Computed values

We ran r2SCAN-D4//ωB97X-D3(BJ) on the gas-phase dissociation PH2(OiPr) → PH(OiPr) + H (remark: not checked against measurements) and found that its bond dissociation energy at 0 K is 3.11 eV.
When CH3NCH on Si-terminated HfSi(210) (b < c < a setting) is calculated with r2SCAN+rVV10//rev-vdW-DF2 (remark: the same calculation in rev-vdW-DF2 missed its lab check), the formation energy (against CH4(g), NH3(g) and H2(g)) is 2.07 eV.
We ran RPBE//rev-vdW-DF2 on SiCl* on Ir(111) (1.03 nm² cell) and found that its mean formation energy per adsorbate (1.0 per nm², against SiH4(g), HCl(g) and H2(g)) is -2.50 eV, its mean formation energy per adsorbate (1.9 per nm², against SiH4(g), HCl(g) and H2(g)) is -2.46 eV, its mean formation energy per adsorbate (2.9 per nm², against SiH4(g), HCl(g) and H2(g)) is -2.42 eV, its mean formation energy per adsorbate (3.9 per nm², against SiH4(g), HCl(g) and H2(g)) is -2.37 eV, its mean formation energy per adsorbate (4.8 per nm², against SiH4(g), HCl(g) and H2(g)) is -2.33 eV and its mean formation energy per adsorbate (6.8 per nm², against SiH4(g), HCl(g) and H2(g)) is -2.19 eV.
When a full inhibitor layer of aniline (bound by aniline → C6H6N* + H*, opening a bond of the surface) on methylated amorphous SiO2 with 2.8 Si-CH3/nm² and 1.4 OH/nm² (model of SiOCH) (1.45 nm² cell, 4.1 molecules per nm²) is calculated with r2SCAN+rVV10 (remark: one patch of a glass that a learned potential made; sensitive to the site; the slab may have a lower form; this layer may not form), the highest occupied level of the slab (relative to vacuum) is -5.00 eV and the lowest unoccupied level of the slab (relative to vacuum) is -1.34 eV.
When the (C_Al + O_i) complex in sapphire (alumina) (charge +2, spin 1/2, about C1 symmetry, nucleus: O with 3 Al at 1.86 to 1.93 Å and 1 O at 2.08 Å, with the most spin) is calculated with HSE06, the principal ¹⁷O hyperfine value (smallest in size) is 56.7 MHz, the principal ¹⁷O hyperfine value (middle in size) is 57.1 MHz, the principal ¹⁷O hyperfine value (largest in size) is -312 MHz and the core-polarization part of the isotropic ¹⁷O hyperfine coupling is 103 MHz.
We ran PBEsol (partly with r2SCAN force constants) + T-matrix and Boltzmann transport on P on As's site in zinc-blende AlAs (F-43m) (neutral, 1e20 defects/cm³) (remark: the same calculation in r2SCAN missed its lab check) and found that its mean phonon-defect scattering rate (0.5 THz) is 0.0070 ns⁻¹, its mean phonon-defect scattering rate (1 THz) is 0.12 ns⁻¹, its mean phonon-defect scattering rate (1.5 THz) is 0.73 ns⁻¹, its mean phonon-defect scattering rate (2 THz) is 3.6 ns⁻¹, its mean phonon-defect scattering rate (3 THz) is 34 ns⁻¹ and its mean phonon-defect scattering rate (4 THz) is 78 ns⁻¹.
We ran a collision-limit estimate on CCSD(T)//PBE0-D3(BJ) on the gas-phase reaction Sc(nPr)3 → Sc(nPr)2 + nPr (remark: not checked against measurements) and found that its log10 of an upper bound on the high-pressure rate constant in s⁻¹ (200 °C) is -13.3, its log10 of an upper bound on the high-pressure rate constant in s⁻¹ (300 °C) is -7.4 and its log10 of an upper bound on the high-pressure rate constant in s⁻¹ (400 °C) is -3.3.
When single K atom on freestanding 1H-phase NbS2 monolayer with two S vacancies on opposite faces at nearest sites (where it lands) is calculated with rev-vdW-DF2 (remark: the same calculation in r2SCAN+rVV10 missed its lab check), the distance from the sheet's mid-plane is 3.34 Å.
We ran r²SCAN on an O atom (bonded to 2 In and 1 Ga; 2.99 Å from the defect) at interstitial H (charge -1; as a hydroxyl; nearest metals Ga at 2.3 Å, Zn at 2.6 Å, Ga at 2.7 Å, Ga at 3.0 Å and In at 3.6 Å) in InGaZnO4 (amorphous, low density, 5.24 g/cm³) (remark: such values missed their lab check; a learned potential made the glass; metals trap two of the electrons, and in HSE06 such forms are almost never as stable as charge +1) and found that its quadrupole coupling C_Q of ¹⁷O is 4.31 MHz and its field-gradient asymmetry η is 0.86.
We ran r2SCAN+rVV10 on benzotriazole adsorbed on diamond(100)-(2×1), with one H on each dimer atom (coverage 0.99 per nm², intact) (remark: not checked against measurements) and found that its adsorption energy (negative if bound) is -0.59 eV.
When 1T-NiTe2 (P-3m1) is calculated with r2SCAN + Boltzmann transport with electron-phonon scattering (remark: this method missed its lab check; without dispersion, so weakly bound layers or chains may lie too far apart), the phonon-limited resistivity at 295 K (along a) is 24.7 μΩ cm, the phonon-limited resistivity at 295 K (along c) is 26.7 μΩ cm, the phonon-limited resistivity at 295 K (from the conductivity's mean over directions) is 25.3 μΩ cm and the electron mean free path at 295 K, as ρλ over the phonon-limited resistivity is 5.91 nm.
When the band of the symmetric N-H stretch of weakly hydrogen-bonded NH2 bonded to Si (one mode per cell) at the reacting site after the step N-H* + SiMe3Cl → N-SiMe2Cl* + CH4 on (0001) face of beta-Si3N4 carrying 6.0 NH2 sites and 6.0 NH sites per nm² (1.5 nm² cell) is calculated with HSE06-D3(BJ) (remark: the product may have lower forms), the mean length of the stretching bonds is 1.010 Å.
When Ruddlesden-Popper Sr2TiO4 with 2 Hf for Ti in 4 formula units (lowest arrangement found, stress-free, space group P21/c, the ideal Ruddlesden-Popper cell's axes a ≤ b) is calculated with LDA (remark: not checked against measurements), the lattice constant a is 3.954 Å, the lattice constant b is 3.954 Å, the lattice constant c is 12.374 Å, the volume per formula unit is 96.70 Å³ and the mean bond angle at the anions that join octahedra is 173.7 degrees.
When the Σ5 (210)[001] symmetric tilt grain boundary in diamond-cubic Ge is calculated with HSE06 (remark: not checked against measurements), the grain boundary energy is 0.347 J/m².
We ran PBE0-D3(BJ) on the gas-phase reaction RuCl → Ru + Cl (remark: spin-orbit coupling is treated only roughly) and found that its Ru-Cl distance to the leaving ligand in the reactant is 2.254 Å, its total Wiberg-Mayer bond order to the leaving ligand is 0.85, its relaxed force constant of the bond that breaks is 197 N/m, its Bader charge on the leaving ligand in the reactant is -0.56 e and its electronic dissociation energy to unrelaxed fragments is 348 kJ/mol.
We ran HSE06 on C_i in arsenic triselenide (C2/m) (remark: a lower state may be missing; a charge may not be stable; this method missed its lab check) and found that its highest stable charge is 4 e.
When the reaction O-H* + Hf(OiPr)4 → O-Hf(OiPr)3* + iPrOH (Hf(OiPr)4 = tetraisopropoxohafnium) on amorphous MoO3, OH coverage 4.1 nm⁻² (native MoOx model) (1.46 nm² cell) is calculated with HSE06-D3(BJ)//r2SCAN+rVV10 (remark: not checked against measurements; one patch of a glass that a learned potential made), the reaction energy (from the separated reactants to the adsorbed products) is -1.79 eV, the reaction energy (from the separated reactants to the separated products) is -0.85 eV and the desorption energy of the gaseous product is 0.94 eV.
We ran TASK on L12 ZrIr3 (Pm-3m) (remark: not checked against measurements) and found that its Fermi surface area summed over both spins is 36.8 Å⁻², its mean Fermi velocity is 7.08 ×10⁵ m/s and its density of states at the Fermi level is 0.570 states/(eV atom).
When Ti→Al substitution (Ti in place of Al) at the Σ3 (111)[1-10] symmetric tilt GB in CsCl-structure RuAl (substituting on the most open Al site, one solute atom per 0.62 nm²) is calculated with r²SCAN (remark: not checked against measurements), the segregation energy from a substitutional site in bulk RuAl (negative if bound) is 0.47 eV.
We ran r²SCAN on a Ga vacancy with 3 added H near the amorphous Al2O3/amorphous InGa3Zn2O8 interface (2.2 Å into the amorphous InGa3Zn2O8 from interface 1) (remark: one site in one model; includes a wider rearrangement of the stack; not checked against measurements) and found that its binding energy (positive if bound) relative to 3 free H atoms (charge +1 before and after) is 12.78 eV, its binding energy (positive if bound) relative to 3 free H atoms (charge 0 before and after) is 13.52 eV and its binding energy (positive if bound) relative to 3 free H atoms (Fermi level at the VBM of amorphous InGa3Zn2O8) is 13.60 eV.
When a surface Hf atom (bonded to 6 O, and to S of the adsorbate; 1.8 Å below the adsorbate-free surface's top heavy atom) beside intact adsorbed HexSH on hydroxylated m-HfO2(-111) with terminal and bridging OH coverages of 2.3 and 2.3 nm⁻² (coverage 0.76 per nm²) is calculated with r2SCAN+rVV10, the shortest bond length Hf-O is 2.04 Å, the longest bond length Hf-O is 2.25 Å and the bond length Hf-S (to the adsorbate) is 2.82 Å.
When Sn-O bond breaking by HF2⁻(aq) in SnO2 modeled as a Sn(OH)3-OSn(OH)3 cluster (no further explicit waters, etchant at 1 mol/L, an alternative to the lowest path found, a path on which the metal first binds the new group) is calculated with PBE0-D3(BJ)/SMD//B3LYP-D4 (remark: this method missed its lab check; the metal has fewer neighbors than in many solids, so may react far more easily than its film; the metal may hold too few waters; with so few waters the separated reactants lie too high, so the etchant seems too reactive; ωB97M-V's barriers on metals are below measured ones; forms with a further bridge, which can be much lower, were left out), the Gibbs energy barrier at 25 °C (largest rise from the reactants or any minimum reached first) is 92.3 kJ/mol.
When an O atom (bonded to 1 In, 1 Ga and 2 Zn; 2.64 Å from the defect) at an O vacancy holding two H (charge +2; as one H on metal and a hydroxyl; the missing O was bonded to 1 In, 1 Ga and 1 Zn; nearest metals Zn at 1.7 Å, Ga at 2.0 Å, In at 2.8 Å, Zn at 3.3 Å and Zn at 3.3 Å) in amorphous In-Ga-Zn oxide (In:Ga:Zn = 5:1:6) is calculated with HSE06 on r2SCAN geometries (remark: such values missed their lab check; a learned potential made the glass), the quadrupole coupling C_Q of ¹⁷O is 3.41 MHz.
When an O vacancy near the interface of orthorhombic Hf0.5Zr0.5O2(100) on amorphous SiO2 (0.3 Å into the orthorhombic Hf0.5Zr0.5O2 from interface 1, total charge 0, reaction: the O vacancy + H2 → 2 H on its cations) is calculated with r2SCAN+rVV10 (remark: one path at one site in one model; the bonds that change differ from those named; the reactants have a lower arrangement; not checked against measurements), the forward barrier is 0.89 eV and the reaction energy (final less initial state) is -0.81 eV.